DFT results

crystal & system & theory & remark & result \\
\hline
a shorted capacitor of wurtzite AlN (0001) between O-ended IrO2(101) electrodes & 8 cation planes thick, rutile IrO2 strained to fit the film, single domain, polarized from bottom to top, with one N vacancy in the outermost layer at the top interface, one per 50 Å², neutral cell, planes counted from the interface that the polarization points away from & r2SCAN+rVV10 & not checked against measurements; an electrode reconstructed & out-of-plane polar cation–anion displacement in cation layer 1 0.99 angstrom; out-of-plane polar cation–anion displacement in cation layer 2 0.58 angstrom; out-of-plane polar cation–anion displacement in cation layer 3 0.58 angstrom; out-of-plane polar cation–anion displacement in cation layer 4 0.58 angstrom; out-of-plane polar cation–anion displacement in cation layer 5 0.58 angstrom; out-of-plane polar cation–anion displacement in cation layer 6 0.58 angstrom \\
W(110)/wz-AlN(0001)/W(110) heterostructure under short-circuit conditions & 8 cation planes thick, bcc W strained to fit the film, abrupt single-domain model, polarized from bottom to top, with one N vacancy in the layer of cation plane 6 from the bottom, one per 42 Å², neutral cell, planes counted from the interface that the polarization points away from & r2SCAN+rVV10 & not checked against measurements & out-of-plane polar cation–anion displacement in cation layer 1 0.56 angstrom; out-of-plane polar cation–anion displacement in cation layer 2 0.56 angstrom; out-of-plane polar cation–anion displacement in cation layer 3 0.56 angstrom; out-of-plane polar cation–anion displacement in cation layer 4 0.56 angstrom; out-of-plane polar cation–anion displacement in cation layer 5 0.56 angstrom; out-of-plane polar cation–anion displacement in cation layer 7 0.67 angstrom \\
wurtzite Al$_{0.67}$Sc$_{0.33}$N(0001) film sandwiched between Ti-terminated TiN(111) electrodes under short-circuit conditions & 8 cation planes thick, ordered alloy with zigzag chains of the rarer cation, rock-salt TiN strained to fit the film, abrupt single-domain model, polarized from bottom to top, with one added N atom in the layer of cation plane 6 from the bottom, one per 55 Å², neutral cell, planes counted from the interface that the polarization points away from & r2SCAN+rVV10 & not checked against measurements; the electrode is strained by up to 5.6% & out-of-plane polar cation–anion displacement in cation layer 1 0.66 angstrom; out-of-plane polar cation–anion displacement in cation layer 2 0.56 angstrom; out-of-plane polar cation–anion displacement in cation layer 3 0.56 angstrom; out-of-plane polar cation–anion displacement in cation layer 4 0.57 angstrom; out-of-plane polar cation–anion displacement in cation layer 5 0.58 angstrom; out-of-plane polar cation–anion displacement in cation layer 6 0.52 angstrom \\
MFM capacitor at 0 V (ferroelectric: tetragonal P4mm PbTiO$_{3}$ (001), both electrodes: Cu (001)) & 16 cation planes, bottom interface TiO$_{2}$-terminated, top interface PbO-terminated, fcc Cu electrodes taking the film's in-plane lattice constant, abrupt single-domain, final polarization toward the top from spontaneous switching of the opposite starting polarity, planes counted from the bottom & r2SCAN+rVV10 & not checked against measurements; the electrode is strained by up to 8.7% & out-of-plane polar cation–anion displacement in cation layer 1 0.33 angstrom; out-of-plane polar cation–anion displacement in cation layer 2 0.35 angstrom; out-of-plane polar cation–anion displacement in cation layer 3 0.30 angstrom; out-of-plane polar cation–anion displacement in cation layer 4 0.38 angstrom; out-of-plane polar cation–anion displacement in cation layer 5 0.29 angstrom; out-of-plane polar cation–anion displacement in cation layer 6 0.39 angstrom \\